Calculated properties

amorphous oxide of Ga and Zn in the atomic ratio 1:1, defect-free; r2SCAN ΔSCF (remark: such values missed their lab check; a learned potential made the glass); change in the mean binding-energy difference O 1s minus Ga 2p relative to crystalline β-Ga<sub>2</sub>O<sub>3</sub>, mean over 8 quenched samples: -0.11 eV; relative chemical shift of the mean O 1s binding energy with respect to Ga 2p, vs. crystalline β-Ga<sub>2</sub>O<sub>3</sub>, lowest of 8 quenched samples: -0.22 eV; Δ⟨BE(O 1s) − BE(Ga 2p)⟩ vs crystalline β-Ga<sub>2</sub>O<sub>3</sub>, max over 8 quenched samples: 0.00 eV; 1σ spread of the change in the mean binding energy difference (O 1s − Ga 2p) across 8 quenched samples: 0.06 eV; average over 8 quenched samples of the change in the mean O 1s less Zn 2p binding-energy difference relative to crystalline ZnO: -0.17 eV; shift of the mean BE(O 1s) − BE(Zn 2p) versus crystalline ZnO, minimum over 8 quenched samples: -0.28 eV